First-principles data

Task: estimate the r2SCAN+rVV10 result for a vanadium-for-Os substitution in osmium(IV) chloride in Cmmm (1-in-6 replacement).
Answer: substitution energy -3.9 eV

Task: estimate the PET-OMAD-S (machine-learned potential) result for a Sc-for-Ti substitution (ScTi) in Al4Cu2Ti in R3m (1-in-4 replacement).
Answer: substitution energy 0.5 eV

Q: What does PET-OMat-S (machine-learned potential) give for a Co-for-Ru substitution (CoRu) (next to 4 Mo, 4 Ni and 4 Ru) in MoNi3Ru4 in Pmm2 (1-in-16 replacement)?
A: The substitution energy is 0.1 eV.

Task: estimate the DFT-r2SCAN result for a Pt-for-Cu substitution (PtCu) in stannite-type Cu2HgSe4Sn (1-in-8 replacement).
Answer: substitution energy 1.3 eV

Q: What does DFT (LDA) give for an In-for-Sn substitution (InSn) in Hg3S4Sn in I-42m (1-in-4 replacement)?
A: The substitution energy is -0.7 eV.

Q: What does mBEEF give for a Mn-for-Li substitution (MnLi) (3-fold site) in Li2O6TeTi in R3 (1-in-8 replacement) (remark: doubtful: it includes the strain energy of another functional's geometry)?
A: The substitution energy is 1.7 eV.

Q: What does rev-vdW-DF2 give for a Cd-for-Hg substitution (CdHg) (9-fold site) in CsHg in P-1 (1-in-16 replacement) (remark: doubtful: it includes the strain energy of another functional's geometry)?
A: The substitution energy is 0.4 eV.

Task: estimate the DFT-PBEsol result for a Sn-for-Zn substitution (SnZn) (site 4 of 7) in ordered Mg0.125Zn0.875O in R3m (1-in-21 replacement).
Answer: substitution energy 1.4 eV

Task: estimate the DFT-PBEsol result for a Li-for-Ag substitution (LiAg) (10-fold site) in Ag8Ga4Sr in P-1 (1-in-16 replacement).
Answer: substitution energy -0.5 eV

Q: What does DFT-PBEsol give for a Pt-for-Ni substitution (PtNi) (site 2 of 3) in Ni3RuTi4 in P4/mmm (1-in-12 replacement)?
A: The substitution energy is -0.9 eV.

Q: What does MS-B86bl give for a substitutional Bi dopant (BiGe) in hexagonal-diamond germanium in P6_3/mmc (1-in-48 replacement) (remark: doubtful: it includes the strain energy of another functional's geometry)?
A: The substitution energy is 1.1 eV.

Q: What does DFT-HSE06 give for a S-for-Br substitution (SBr) in AsBr2ClSr3 in P4/mmm (1-in-8 replacement) (remark: doubtful: it includes the strain energy of another functional's geometry)?
A: The substitution energy is 1.9 eV.

Q: What does DFT-PBEsol give for a Cd-for-Ta substitution (CdTa) in B-ditantalum pentoxide in C2/c (1-in-8 replacement)?
A: The substitution energy is 12.1 eV.

Task: estimate the mBEEF result for an As-for-P substitution (AsP) in P2SbSe3Y6 in P-1 (1-in-6 replacement) (remark: doubtful: it includes the strain energy of another functional's geometry).
Answer: substitution energy 0.3 eV

Q: What does DFT-HSE06 give for In substituting for Sn (site 5 of 5) in Sn5Ge11 in Pm (1 in 10) (remark: doubtful: it includes the strain energy of another functional's geometry)?
A: The substitution energy is 0.2 eV.

Q: What does DFT-r2SCAN give for an Au-for-Rh substitution (Au_Rh) (site 2 of 2) in AlRh6V in P4/mmm (1-in-24 replacement)?
A: The substitution energy is 0.5 eV.